Simulation summary

BEEF-vdW on rev-vdW-DF2 geometries predicts that an ordered monolayer of the phosphonic acid C10H6F17O3P (R-PO(OH)2 → RPO3H* + ½ H2, R = 1H,1H,2H,2H-perfluorodecyl) on bare Co(0001) (3.17 molecules per nm², 1 per cell) (remark: not checked against measurements; uncertain by about 0.2 μB) has a change in the ferromagnetic slab's spin moment on coating of 0.1 μB per molecule.

optB88-vdW on rev-vdW-DF2 geometries gives an ordered monolayer of the carboxylic acid C7H5F9O2 (R-COOH → RCOO* + ½ H2, R = 1H,1H,2H,2H-perfluorohexyl) on adsorbate-free Ni(111) surface (surface density 2.4 molecules per nm², 1 in each cell) (remark: not checked against measurements; uncertain by about 0.2 μB) a change in the ferromagnetic slab's spin moment on coating of 0.2 μB per molecule.